First-principles data

Formula	Space group	Theory	Remark	Energy of mixing from NaCu3TiSe4 and NaLi3TiSe4 in the P-43m structure [meV/atom]
NaLi₂CuTiSe₄	No. 111	DFT (LDA)	doubtful: it includes the strain energy of another functional's geometry	-11.98